When the Ga_Zr-V_O associate in monoclinic ZrO2 (charge +2, spin 1/2, on the O site with 3 Zr at a mean 2.09 Å, about C1 symmetry, nucleus: Zr with 7 O at 2.04 to 2.30 Å, 4.47 Å from the atom with the most spin) is calculated with DD-PBE0 on HSE06 geometries (remark: the isotropic part lacks core polarization), the axial ⁹¹Zr hyperfine coupling b (A∥ = a + 2b) is -0.79 MHz.